First-principles data

crystal	space group	case	functional	remark	result
Cu2SnBr6	-	neutral Br vacancy in a sheet, 36-atom cell, from the pure elements	r2SCAN+D3(BJ)	doubtful: it includes the strain energy of another functional's geometry	formation enthalpy 1.78 eV
Zr2MoAu	P4/mmm	(110) surface, 4.8 Å film	r2SCAN+SOC	doubtful: it includes the strain energy of another functional's geometry	γ_surf 1.75 J m-2
IrCo3Si2	Pmc21	neutral Si-on-Ir antisite, 24-atom cell	r²SCAN	-	N(E) within ~0.4 eV of EF 0.512 states/eV per atom; DOS spin polarization near EF -25.01 %; total spin moment ms of the cell 7.688 μ_B; largest on-site spin moment 1.329 μ_B
tetragonal CuHfPd2	P4/mmm, No. 123	-	MS-B86bl	-	N(E) within ~0.4 eV of EF 0.305 states/eV per atom
tetragonal Br4Cu2Zn	P-42m, No. 111	-	DSH	-	calculated E_gap 4.06 eV
SrB2C2	I4/mcm	-	GAM	-	second-order elastic constant C33 157.6 GPa; second-order elastic constant C44 53.48 GPa; νH 0.211; longitudinal wave speed cL in a polycrystal 8.254 km s⁻¹; transverse elastic wave velocity in the polycrystal 4.995 km s⁻¹; Debye temperature (elastic) 718.9 K
rhombohedral Al6La2PtSi4	R-3m, No. 166	(10-11)-oriented surface, slab thickness = 10.8 Å	r2SCAN+SOC	-	electron work function 3.55 eV
trigonal O6OsRuSr	P312, No. 149	(11-20)-oriented surface, slab thickness = 7.9 Å	r²SCAN	doubtful	VBM depth below vacuum 5.10 eV